Calculated properties

tetragonal Cd1 Hg4 Se5 (I4̄m2) / GGA-PBEsol / surface energy weighted by Wulff facet area fractions: 0.22 J/m² / flatness of the equilibrium crystal shape: 1.308 / elongation of the Wulff shape: 1 / equilibrium morphology sphericity: 0.91 / formation energy of a 5 nm nanoparticle: -0.225 eV atom⁻¹